Computed values

Formula & Case & Functional & Remark & top harmonic frequency among the H vibrations [cm⁻¹] & q$_{Bader}$(H) [e] \\
\hline
single H atom trapped in an O vacancy in amorphous InGaZnO$_4$, cooled at 3 K/ps & q = +1, d(H–In) = 2.02, 2.13, 2.21 Å, shortest d(H–O) = 2.83 Å & r2SCAN meta-GGA & a learned potential made the glass; this method's wavenumbers just missed their lab check & 1008 & -0.49 \\